Calculations on N on Si's site near the interface of SiO2 on the polar faces of 4H-SiC (0.6 Å into the 4H-SiC from interface 2, the C face, (000-1), of 4H-SiC against SiO2, at a site bonded to 4 C) with r²SCAN (remark: one site in one model; one charge is only metastable; includes a wider rearrangement of the stack; the same calculation in HSE06 missed its lab check) yield a transition level above valence band of 4H-SiC (-1/-2) of 3.80 eV, a transition level above valence band of 4H-SiC (-1/-3) of 3.73 eV and a transition level above valence band of 4H-SiC (-2/-3) of 3.66 eV.